DFT results

Compound & Case & Functional & Remark & Result \\
\hline
hydroxylated β-Ga2O3(010), with 5.8 terminal OH and 5.8 bridging OH per nm², after adsorbing 5.8 HCl per nm² & reaction HCl(g) → HCl(surface, split or whole), 1.37 nm² cell & rev-vdW-DF2//r²SCAN+rVV10 & not checked against measurements; a rebuilt layer, which a real surface needn't reach & ΔE_r averaged over coverage from 0 to this value -1.10 eV; mean energy of reaction for raising the coverage from 4.4 per nm² to this value -1.15 eV \\
La in place of Hf paired with a vacancy of O at the 180° domain wall on (100) in polar orthorhombic (Pca21) Hf0.5Zr0.5O2 & with the tetragonal pattern reversed and the polar layers in register, cations ordered in planes that alternate along c, charge +1, defect at (0, 0, 0) and (0.25, -0.25, 0.25) of the non-polar parent's cell, 3-fold O site, one defect per 51 Å² of wall, wall moving with oxygen crossing the cation plane & LDA on r²SCAN+rVV10 geometries & not checked against measurements & activation energy for motion of an equal area of pristine domain wall 0.138 eV \\
gas-phase reaction CoCp2 → CoCp + Cp & - & ωB97M-V//PBE0-D3(BJ) & not checked against measurements; unsure, as CCSD(T) disagrees; a ground state's spin is unsure & bond strength as the dissociation enthalpy at T = 298 K 347.8 kJ mol⁻¹; ΔG (298 K, 1 bar) 289 kJ mol⁻¹; ΔG (500 K, 1 bar) 248 kJ mol⁻¹; ΔG (700 K, 1 bar) 208 kJ mol⁻¹ \\
beta-Si3N4 & Ga-for-Si substitution (Ga_Si), defect charge -1, concentration 1e20 cm⁻³, carrier-phonon scattering not included & HSE06 (partly with r²SCAN force constants) + T-matrix and Boltzmann transport & the same calculation in r2SCAN missed its lab check on dopants that give free carriers; this method makes the pure crystal's conductivity far too high & mean inverse phonon lifetime at 2 THz from the defect mass difference alone 0.32 ns⁻¹; mean inverse phonon lifetime at 3 THz from the defect mass difference alone 2.5 ns⁻¹; mean inverse phonon lifetime at 4 THz from the defect mass difference alone 7.7 ns⁻¹; mean inverse phonon lifetime at 6 THz from the defect mass difference alone 74 ns⁻¹; mean inverse phonon lifetime at 8 THz from the defect mass difference alone 71 ns⁻¹; mean inverse phonon lifetime at 12 THz from the defect mass difference alone 48 ns⁻¹ \\